Computed values

gaseous Ta(O)H (name: hydridooxotantalum) was studied in binary-encounter-Bethe (BEB) theory on Hartree-Fock orbitals with an ωB97M-V threshold (remark: not checked against measurements; Hartree-Fock's electronic state may differ from DFT's; a ground state's spin is unsure), where its total electron-impact ionization cross section at the peak equals 6.91 Å² and its electron energy at the peak of the ionisation cross section equals 70 eV.
the gas-phase reaction SiH3Cl → SiH3 + Cl was studied in PBE0-D3(BJ), where its Si-Cl internuclear distance to the outgoing ligand in the undissociated reactant equals 2.055 Å, its sum of Wiberg-Mayer bond orders to the leaving ligand equals 0.91, its reciprocal of the compliance constant of the bond that breaks equals 284 N/m, its q_Bader(LG), reactant (LG = leaving group) equals -0.77 e and its unrelaxed electronic dissociation energy equals 455 kJ mol⁻¹.
A pair made of substitutional tin on the silicon site and substitutional nitrogen on the oxygen site in quartz (SiO2) (space group P3_221) (charge -1, atom: O with 1 Si at 1.59 Å and 1 Sn at 1.96 Å, 2.0 Å from the defect) was studied in r2SCAN meta-GGA, where its ground-state q_Bader(O) equals -1.47 e and its Δq_Bader(O) relative to the pristine bulk equals 0.15 e.
perovskite-phase CaTiO3 with 2 interstitial hydrogen and 1 calcium vacancy for every 8 formula units (zero-stress geometry in P1, lowest-energy atomic arrangement found, axes chosen so that a_pc ≤ b_pc ≤ c_pc) was studied in DFT-LDA (remark: not checked against measurements), where its unit cell parameter a equals 3.754 Å, its unit cell parameter b equals 3.771 Å, its c-axis length equals 3.773 Å, its volume per f.u. equals 53.42 Å3, its mean interoctahedral B–X–B bond angle equals 151.6 degrees and its max(abs(α − 90°), abs(β − 90°), abs(γ − 90°)) equals 1.0 degrees.
Within DFT-LDA, an anatase TiO2 supercell of 8 formula units with 1 Zn and 2 Sb substituting for Ti (space group P2, lowest-energy configuration sampled, fully relaxed at zero pressure, a ≤ b in the parent anatase frame, single domain, strain held fixed, 0 K) (remark: the same calculation in r2SCAN+rVV10 missed its lab check) is found to have a dielectric constant along b between fields of ±1 MV/cm of 27.5, an induced polarisation along the b axis at 1 MV/cm, in the stiffer sense of 2.34 μC cm⁻², an energy storage density at 1 MV/cm along b, in the stiffer direction of 1.17 J/cm³, a b-axis polarisation at 1 MV/cm relative to zero field (softer sense) of 2.35 μC cm⁻² and a W_st (1 MV/cm, E ∥ b, softer sense) of 1.17 J/cm³.
Within CCSD(T)//ωB97X-D3(BJ), gaseous SnH2Et2 (name: diethyldihydridotin) (remark: not checked against measurements; the ion is at best metastable) is found to have an adiabatic electron affinity E_ea of -0.65 eV and an anion vertical detachment energy of 0.83 eV.
Within r2SCAN with HSE06 band edges + a polaron self-interaction correction, La on Hf's site in HfZrO4 (space group Cmmm) (remark: this method missed its lab check on levels) is found to have a ZPL (e⁻ capture at q = 0) of 4.67 eV, a lattice relaxation energy for electron capture by the 0 charge state of 1.23 eV, a mean phonon energy ħω for electron capture at q = 0 of 50 meV, a lower bound on the HR factor for electron capture at charge 0 of 24.6, a classical activation energy for non-radiative electron capture by a centre of charge 0 of 2.41 eV and a FWHM at 300 K of the luminescence from electron capture by a centre of charge 0 of 0.68 eV.
Within DFT (PBEsol), Au on Al's site in B2 NiAl (space group Pm-3m) (remark: not checked against measurements) is found to have a relaxation volume ΔV_rel of 4.4 Å3, a rate of change of formation energy with (001) in-plane biaxial tensile strain of -33 meV/% and a ∂E_form/∂ε for [100] uniaxial loading with free lateral relaxation, tensile strain positive of -10 meV/%.
the aqueous cleavage of the Si-Si bond of SiH2(OH)-SiH2PH2 (a cluster model of phosphorus-doped silicon) by F⁻ (3 further explicit waters, etchant at 1 mol/L, associative path) was studied in LC-ωPBE-D3(BJ)/SMD//B3LYP-D4 (remark: this method missed its lab check), where its free energy of the pre-reaction complex with respect to the isolated reactants at 25 °C equals 22.4 kJ mol⁻¹, its free energy of the Si–F bond-forming transition state TS1 relative to the isolated reactants at 25 °C equals 55.0 kJ mol⁻¹, its relative free energy ΔG of the adduct IM1 at 25 °C (separated reactants taken as zero) equals 37.6 kJ mol⁻¹, its free energy of the Si–Si cleavage transition state TS2 at 25 °C relative to the reactants at infinite separation equals 70.3 kJ mol⁻¹, its Gibbs energy of the 2nd intermediate with respect to the infinitely separated reactants at 25 °C (bond ruptured, new group attached to the centre) equals 65.8 kJ mol⁻¹ and its ΔG(separated reactants → H-transfer TS3) at 25 °C equals 64.5 kJ mol⁻¹.
the gas-phase EI fragmentation pathway C5F10O + e⁻ → [(CF3)2CFCO]⁺ + CF3 + 2e⁻ (parent molecule: perfluoro(3-methyl-2-butanone)) was studied in ωB97M-V//ωB97X-D3(BJ), where its thermodynamic threshold energy at 0 K equals 11.94 eV.
a zero-bias junction of FE ZrO2(001) (Pca2_1) with N-terminated MoN(0001) on both sides (monodomain ferroelectric 8 cation layers thick, NiAs-phase MoN strained to be commensurate with it, sharp interfaces, zero of polarization at cubic fluorite) was studied in spin-polarized r2SCAN+rVV10 on geometries relaxed without spin (remark: the same calculation in HSE06 missed its lab check; the electrode is strained by up to 7.6%; an electrode reconstructed), where its E_C − E_F at the interface that the polarisation points away from equals 1.70 eV, its electron barrier Φ_e at the interface with positive bound polarization charge equals 3.18 eV, its hole SBH at the interface on the tail side of the polarization vector equals 2.73 eV and its hole Schottky barrier height with polarization pointing toward the interface equals 1.24 eV.
Within RPBE//rev-vdW-DF2, acac adsorbed on Al-terminated θ-CuAl2(001) (acac: acetylacetonate) (remark: the same calculation in rev-vdW-DF2 missed its lab check; the surface itself rearranges) is found to have a reaction energy to form it from the gases CH4, H2O and H2 of 4.67 eV.